Computed values

With r2SCAN, we obtain for triclinic LaAlBr6 in P-1 a G of 2 GPa and an E of 6 GPa.
With r2SCAN, we obtain for monoclinic LiAgZn4Al2O8 in Pc a G of 43 GPa and an E of 116 GPa.
With r2SCAN, we obtain for hexagonal Nb3AlC2 in P6_3/mmc a G of 148 GPa and an E of 361 GPa.
Calculations on MnGeO3(SO4) in P-3 with r2SCAN+rVV10 yield a G of 61 GPa and an E of 142 GPa.
Calculations on hexagonal TlZr4Te5 in P-6m2 with r2SCAN+rVV10 yield a G of 38 GPa and an E of 96 GPa.
Calculations on orthorhombic Y3NbN4 in Cmmm with r2SCAN yield a G of 147 GPa and an E of 355 GPa.
Calculations on trigonal PtTi4Te8 in P-3m1 with r2SCAN yield a G of 28 GPa and an E of 71 GPa.
With r2SCAN, we obtain for orthorhombic V2MnSi6 in C222 a G of 161 GPa and an E of 373 GPa.
With r2SCAN+rVV10, we obtain for rhombohedral NaCr2Te4 in R-3m a G of 17 GPa and an E of 44 GPa.
Calculations on delafossite copper gallium oxide in R-3m with r2SCAN yield a G of 66 GPa and an E of 176 GPa.
Calculations on tetragonal UPt2Si2 in P4/nmm with r2SCAN yield a G of 57 GPa and an E of 154 GPa.
Calculations on tetragonal LiHg2InS4 in I-4 with r2SCAN+rVV10 yield a G of 16 GPa and an E of 42 GPa.
Calculations on Ca8AuB5N10 in P4/mmm with r2SCAN yield a G of 31 GPa and an E of 82 GPa.
Calculations on monoclinic ScZr3C3 in C2/m with r2SCAN+rVV10 yield a G of 114 GPa and an E of 276 GPa.
With r2SCAN+rVV10, we obtain for monoclinic In3Al7Sb10 in Cm a G of 28 GPa and an E of 73 GPa.
Calculations on tetragonal Rh2Pt6P3 in I4_1md with r2SCAN yield a G of 57 GPa and an E of 159 GPa.
Calculations on La2CeYTi2O10 in Pm with r2SCAN yield a G of 56 GPa and an E of 147 GPa.
With r2SCAN, we obtain for triclinic Ba7Ca8Ni(O2)16 in P1 a G of 36 GPa and an E of 95 GPa.
With r2SCAN, we obtain for Na3B4C32 in P2/m a G of 78 GPa and an E of 189 GPa.
Calculations on hexagonal strontium dialuminate in P6_3/m with r2SCAN yield a G of 95 GPa and an E of 240 GPa.
With r2SCAN, we obtain for monoclinic Co2Ni8Pt5 in C2/m a G of 88 GPa and an E of 230 GPa.
Calculations on monoclinic Fe2Al3 in C2/m with r2SCAN yield a G of 71 GPa and an E of 181 GPa.
With r2SCAN, we obtain for ZnSnP2 in P-4m2 a G of 44 GPa and an E of 110 GPa.
Calculations on orthorhombic In2Se5 in P2_12_12_1 with r2SCAN+rVV10 yield a G of 11 GPa and an E of 27 GPa.